First-principles data

gaseous InH2(PH3)⁻, singlet, anion of: dihydrido(phosphine)indium
functional: ωB97X-D3(BJ)
zero-point vibrational energy: 0.943 eV
lowest harmonic frequency: 95 cm-1
maximum harmonic wavenumber ν̃_max: 2472 cm-1

amorphous SiO2 with 4.1 OH per nm², Hf atom (in Br2Hf; bonded to 2 Br, and to 2 O of the surface) of the adsorbed product of the step O-H* + O-HfBr3* → (O)2HfBr2* + HBr (earlier: HfBr4 binds at O-H and loses Br as HBr), coverage 0.69 per nm²
functional: HSE06 ΔSCF on r²SCAN+rVV10 geometries
remark: its lab check passed, but had no case like this; one small patch, and a learned potential made the glass; the surface is metastable, as it has a lower form; its calibration, in a metal, may not carry over; the product may have lower forms; less sure for a transition metal in a compound
Hf 4f7/2 XPS peak position on a binding-energy scale zeroed at the adsorbate-free surface's vacuum level and calibrated with one measured line: 23.19 eV

amorphous InZnO_x (In/Zn = 5/1), O atom (bonded to 3 In and 1 Zn; 2.85 Å from the defect) at an O vacancy holding one H (charge +1; as H on metal; the missing O was bonded to 3 In and 1 Zn; nearest metals In at 2.0 Å, Zn at 2.5 Å, In at 2.6 Å, In at 2.8 Å and In at 3.0 Å)
functional: r2SCAN
remark: not checked against measurements; a learned potential made the glass; without the cell's charged background, about 0.2 eV higher per unit of positive charge; with the core hole its sign may differ
O 1s binding energy shift in the initial-state approximation, relative to the O mean in the pristine film: 0.40 eV
change in the atom's initial-state O 1s binding energy on introducing the defect: 0.29 eV

RhCl(PF₃) on Rh(111)
functional: rev-vdW-DF2
remark: this method missed its lab check
formation energy E_f with respect to solid rhodium and gaseous HCl, HF, PH₃ and H₂: -3.21 eV

an O vacancy in amorphous InGaZnO4, 168-atom sample no. 6
functional: HSE06 (relaxed in HSE06)
remark: a learned potential made the glass; not checked against measurements
long-range migration enthalpy E_m from the ground-state site, q = +2: 1.40 eV

the gas-phase dissociative ionization e⁻ + GeEtCl2 → GeEtCl + Cl⁺ + 2 e⁻
functional: r²SCAN-D4//ωB97X-D3(BJ)
remark: not checked against measurements
thermochemical reaction threshold ΔE(0 K): 15.94 eV

diamond cubic Si, substitutional magnesium atom (MgSi), charge -2, no free-carrier scattering
functional: PBEsol (partly with r²SCAN force constants) + T-matrix and Boltzmann transport
remark: the same calculation in r2SCAN missed its lab check on dopants that give free carriers
number density of defects degrading the 300 K lattice thermal conductivity by 10%: 5.6e+18 per cm³
number density of defects degrading the 300 K lattice thermal conductivity by 50%: 1.2e+20 per cm³

transition state of the gas-phase reaction Hf(CH3)2Cp2 + cyclo[CH2SiH2CH2SiH2] → Hf(CH2SiH2CH2SiH2(cyclo[CHCHCHCHCH]))(CH3)2Cp, singlet path; second reactant: a molecular model of a carbosilane ring of two Si; surface modeled: a low-k organosilicate
functional: ωB97X-D3(BJ)
remark: another of the model's groups binds in the highest saddle, which may lie too low
distance between the Hf and C atoms of the bond being broken: 2.60 Å
Hf-C Mayer bond order (breaking bond): 0.66
distance between the Si and C atoms of the bond being broken: 2.02 Å
Si-C Mayer bond order (breaking bond): 0.74
r(Hf–C) for the bond being formed: 2.48 Å
Mayer's bond order for the nascent hafnium-carbon bond: 0.48